First-principles data

With HSE06 hybrid DFT, we obtain for LiYGe (Pnma) a computed bandgap energy of 0.00 eV.

With phonons alone in PBEsol, at 300 K, we obtain for WH (tungsten monohydride) (No. 194) an electron MFP at 300 K of 6.8 nm.

Calculations on B2 nickel monoaluminide with r2SCAN meta-GGA yield a mass density of 6.06 g/cm³, an energy relative to competing phases of -57 meV atom⁻¹, a cohesion energy of 4.80 eV atom⁻¹ and a total density of states (TDOS) at EF of 0.39 per eV per atom. Measurements on it find a density of 5.9 g/cm³ (B2).

Calculations on LiGaTeCl2 (No. 31) with DD-RSH-CAM with spin-orbit coupling yield a computed bandgap energy of 3.91 eV.